Computed values

Calculations on the strontium iron niobium oxide Sr2FeNbO6 (P4/mmm, tetragonal) with r2SCAN+U yield a highest spin moment in any atom-centred sphere of 3.97 μ_B. Calculations on RhLaPN (P4/nmm, tetragonal) with r²SCAN yield an occupation n_5d per La atom of 1.8, a lanthanum 5d band centre (filled states only, Fermi level at zero) of -3.64 eV, an occupation n_4f per La atom of 0.2, a lanthanum 4f band centre (filled states only, Fermi level at zero) of -2.70 eV, an occupation n_4d per Rh atom of 8.3 and a rhodium 4d band centre (filled states only, Fermi level at zero) of -3.93 eV. Calculations on the barium lanthanum antimonide BaLaSb (I4/mmm, tetragonal) with r2SCAN+rVV10 yield a net magnetization of 0.26 μB per atom. Calculations on WC-type MoP with r²SCAN yield a light transmittance τv of a 10 nm layer of 24 %, a spectral extent of optical hyperbolicity of 0.00 eV and an average interband ε₂ between 800 and 2500 nm of 7.2. With r²SCAN, we obtain for Cr2CoRh (Pmmm) a Cr 3d partial density of states at the Fermi level per eV per Cr atom of 0.82, a Co 3d partial density of states at the Fermi level per eV per Co atom of 0.52 and a Rh 4d partial density of states at the Fermi level per eV per Rh atom of 0.57. Calculations on K2TiTeS2 (Cmcm) with r2SCAN+rVV10 yield an elastic tensor component C11 of 34.7 GPa, an elastic tensor component C12 of 16.0 GPa, an elastic tensor component C13 of 10.4 GPa, an elastic tensor component C22 of 49.3 GPa, an elastic tensor component C23 of 19.5 GPa and an elastic tensor component C33 of 77.3 GPa. With r2SCAN+rVV10, we obtain for TiSe2 (R-3m) a D(EF) of 0.18 per eV per atom. With r²SCAN, we obtain for the thallium zinc fluoride Tl4Zn3F10 (I4/mmm, tetragonal) a m* of holes parallel to the (001) plane of 1.4 m0.